First-principles data

compound, symmetry, case, functional, remark, result
polar orthorhombic hafnium dioxide, Pca21, "Lu_Hf defect, net spin 1 μB at charge 0 and 0 μB at charge -1", DD-r²SCAN + one-dimensional multiphonon theory with HSE06 coupling, "the same atoms are lower as another defect; from an extrapolated curve; near or past the s-wave limit, so it only shows fast capture; such values missed their lab check badly, and real capture can be far faster", direct multiphonon capture cross-section at 300 K (hole capture at charge -1) 4.5e-13 cm²
"Si(100)-(2×1) with two H per dimer, one on each dimer atom", -, "reaction Si-H* + SiH3Cl → Si-SiH2Cl* + H2, 1.18 nm² cell", rev-vdW-DF2//r²SCAN+rVV10, r2SCAN+rVV10 missed its lab check on barriers, activation barrier (from the adsorbed state) 1.99 eV; transition-state energy (relative to the separated reactants) 1.73 eV
Co(CO)3(NO) on clean Ru(0001), -, "coverage 0.99 per nm², intact", r²SCAN+rVV10, "partly dissociated, with a bond stretched by over 18%", shortest bond from adsorbate Co to surface Ru 2.47 Å; shortest bond from adsorbate C to surface Ru 2.04 Å; shortest bond from adsorbate O to surface Ru 2.10 Å; shortest bond from adsorbate N to surface Ru 2.03 Å; largest change in Co-N bond length on adsorption 0.320 Å; largest change in N-O bond length on adsorption 0.168 Å
clean (111) surface of bixbyite Y2O3, -, "reaction Y* + NbCl5(g) → [1 Nb in Y's place, with 2 Cl adsorbed]* + YCl3(g) at a top Y atom (originally bonded to 5 O), 1.94 nm² cell", r²SCAN+rVV10, not checked against measurements, reaction energy of the conversion -4.80 eV
InGaZnO4 with an amorphous structure, -, "Zn atom (bonded to 5 O at 2.02 to 2.15 Å), defect-free, quenched sample 5", DFT (r2SCAN), such values missed their lab check; a learned potential made the glass, quadrupole coupling C_Q of ⁶⁷Zn 4.2 MHz; field-gradient asymmetry η 0.52
one hafnium atom incorporated on the nickel sublattice of NiSi2 at 0.7 Å below the silicon-terminated (111) face, -, -, BEEF-vdW on rescaled rev-vdW-DF2 geometries, "the same calculation in rev-vdW-DF2 missed its lab check on pure metals; reference state: a whole plane shifted sideways, so it may depend on the slab's size; reference state: metastable, as a structure with a displaced host atom lies lower", "segregation energy (from the like site 3.8 Å deep, negative if this site is favored) -1.24 eV"
reaction ScI* → Sc* + I* on Al/Sc-terminated Al3Sc(111) precovered with 13.8 Al per nm², -, 1.16 nm² cell, RPBE//rev-vdW-DF2, this method puts whole depositions too far uphill, reaction energy (each species adsorbed separately) 1.22 eV
an isolated pair of neutral Fe and Br atoms, -, "lowest electronic state found, classical scattering by the repulsive part of the potential, by centre-of-mass energy", scalar-relativistic CCSD(T), "not checked against measurements; less sure, as one determinant describes the pair poorly", momentum-transfer cross section (at 100 eV) 3.76 Å²; momentum-transfer cross section (at 300 eV) 2.36 Å²; momentum-transfer cross section (at 1000 eV) 1.27 Å²
β-trisilicon tetranitride, P63/m, Be_Si defect, DD-RSH-CAM, -, transition level above valence band (0/-1) 1.42 eV; transition level below conduction band (0/-1) 5.46 eV; transition level above valence band (-1/-2) 2.33 eV; transition level below conduction band (-1/-2) 4.56 eV
clean W(110) surface, -, "N atom (in C2H6N; bonded to 2 C, and to 2 W of the surface) of the adsorbed product of the step SiMe3* → SiMe2* + Me* (earlier: SiMe3(NMe2) dissociates at its bond to NMe2), coverage 0.88 per nm²", RPBE ΔSCF on r²SCAN+rVV10 geometries, not checked against measurements; the product may have lower forms, "core-level N 1s binding-energy shift (relative to N bonded to 2 C and Si in gaseous SiMe3(NMe2), after adding the adsorbate-free surface's work function) -0.33 eV"
initially clean bixbyite In2O3(111) after adsorption of 1.7 HBr/nm², -, 1.78 nm² cell, RPBE//r²SCAN+rVV10, -, shift of the vacuum level from the unmodified surface (against the potential deep in the slab) 0.00 eV
reaction RhCp(CO)2* → Rh(CO)2* + (Cp)* on Rh(111), -, -, harmonic transition-state theory on optB88-vdW//rev-vdW-DF2, the same calculation in rev-vdW-DF2 missed its lab check on barriers; it probably has a faster way to split; DFT didn't follow the whole path, "log10 of the forward rate constant in s⁻¹ (200 °C) 8.4; log10 of the forward rate constant in s⁻¹ (300 °C) 9.1; log10 of the forward rate constant in s⁻¹ (400 °C) 9.6; log10 of the backward rate constant in s⁻¹ (300 °C, per site at unit coverages) 3.9; log10 of the reaction probability per collision from the gas (300 °C) 0.0"
amorphous SiO2 with 4.1 OH per 100 Å² of surface, -, "reaction [C2F3O2]* + Ru(tmm)(CO)3 → [C2F3O2]Ru(tmm)(CO)2* + CO (Ru(tmm)(CO)3 = tricarbonyl(trimethylenemethane)ruthenium) at a full inhibitor layer of CF3COOH (bound by CF3COOH + OH* → C2O2F3* + H2O; 3.4 per nm²), 1.45 nm² cell", rev-vdW-DF2//r²SCAN+rVV10, not checked against measurements; one patch of a glass that a learned potential made; the slab has a lower form, reaction energy (from the separated reactants to the adsorbed products) 0.90 eV; reaction energy (from the separated reactants to the separated products) 1.23 eV
sinoite (disilicon dinitride oxide), -, "V_N defect, net spin 1 μB at charge 0 and 0 μB at charge -1", hybrid DFT (HSE06), the same atoms are lower as another defect; such values missed their lab check, emission width at 0 K (electron capture at charge 0) 0.65 eV; emission width at 0 K (hole capture at charge -1) 0.64 eV
YAG (yttrium aluminum garnet), Ia-3d, Cl_i defect, hybrid DFT (HSE06), a lower state may be missing; a further charge may be stable; this method missed its lab check, highest stable charge 3 e
"TiN(111), with a full layer of O in the places of the next N, and H on one O in three", -, "surface Ti atom (bonded to 3 O, and to 3 O of the adsorbate; 0.9 Å above the adsorbate-free surface's top heavy atom) beside intact adsorbed O3, coverage 1.08 per nm²", PBEsol ΔSCF on r²SCAN+rVV10 geometries, "its lab check passed, but had no case like this; an idealized termination; at best metastable, as a reacted form is lower; a bond of the surface opens", core-level Ti 2p3/2 binding-energy shift (relative to the substrate's own line) 1.24 eV
"Nb/N co-substituted polar orthorhombic HfO2, Nb at 12.5% of the cation sublattice and N at 6.25% of the anion sublattice", -, "stress-free, one quasi-random Hf28Nb4O60N4 cell", r²SCAN+rVV10, -, volume per cation site 32.90 Å³; mean polar displacement of the anions from their fluorite sites 0.287 Å
the aqueous cleavage of the Zr-O bond of Zr(OH)3-OZr(OH)3 (a cluster model of ZrO2) by HF, -, "3 further explicit waters, etchant at 1 mol/L, a path on which the metal first binds the new group", ωB97M-V/SMD//B3LYP-D4, "this method missed its lab check; the change with temperature is unreliable; the metal has fewer neighbors than in many solids, so may react far more easily than its film; the metal may hold too few waters; ωB97M-V's barriers on metals are below measured ones; forms with a further bridge, which can be much lower, were left out", "Gibbs energy barrier at 80 °C (largest rise from the reactants or any minimum reached first) 56.7 kJ/mol; log10 of the Eyring rate per bond in s⁻¹ (80 °C, 1 mol/L of etchant) 4.5"
"chromium-doped HfO2 in the polar Pca2_1 phase, Cr on 12.5% of cation sites with compensating V_O on 3.12% of O sites", -, "stress-free, one quasi-random Hf28Cr4O62 cell, single domain, axis 1 the long one and 3 along the polarization as counted from fluorite", hybrid DFT (HSE06), not checked against measurements, "piezoelectric constant d33 -1.6 pm/V; piezoelectric constant d31 -2.9 pm/V; piezoelectric constant d32 -1.3 pm/V; piezoelectric constant d15 -3.4 pm/V; piezoelectric constant d24 5.4 pm/V; piezoelectric constant d33,f of a clamped film (along c) -2.81 pm/V"
A-type lanthanum(III) oxide, -, "H_i–O_i pair, charge 0, spin 1/2, about Cs symmetry, nucleus: La with 7 O at 2.29 to 2.96 Å and 1 H at 2.81 Å, 4.1 Å from the atom with the most spin", DD-PBE0 on HSE06 geometries, this charge is never the stable one, net spin on the atom (in its Voronoi cell) 0.018 electrons
the gas-phase dissociation CHF2CF2CH2F⁺ → CHF2CFCH2F⁺ + F, -, "parent molecule: 1,1,2,2,3-pentafluoropropane", ωB97M-V//ωB97X-D3(BJ), not checked against measurements, dissociation energy at 0 K 2.45 eV
"NO2 adsorbed on hydroxylated α-Al2O3(0001), with 15.3 bridging OH per nm²", -, "coverage 0.73 per nm², intact", ωB97M-V//r²SCAN+rVV10, not checked against measurements, adsorption energy (negative if bound) -0.31 eV
gaseous Zr(OH)3, -, name: trihydroxozirconium, ωB97M-V//ωB97X-D3(BJ), -, Zr 5s share of the extra electron's orbital in the relaxed anion 47 %; Zr 4d share of the extra electron's orbital in the relaxed anion 40 %; share of the extra electron's orbital in the relaxed anion that lies outside the free atoms' occupied shells 8 %; root-mean-square radius of the extra electron's orbital in the relaxed anion 2.4 Å
the reaction HBr* → Br* + H* on Si-terminated ZrSi2(021) (axes c < a < b), -, -, harmonic transition-state theory on r²SCAN+rVV10//rev-vdW-DF2, the same calculation in rev-vdW-DF2 missed its lab check on barriers; the saddle is mainly another motion than the bond's breaking, "log10 of the forward rate constant in s⁻¹ (200 °C) 12.3; log10 of the forward rate constant in s⁻¹ (300 °C) 12.5; log10 of the forward rate constant in s⁻¹ (400 °C) 12.6; log10 of the backward rate constant in s⁻¹ (300 °C, per site at unit coverages) -6.5; log10 of the reaction probability per collision from the gas (300 °C) -0.2"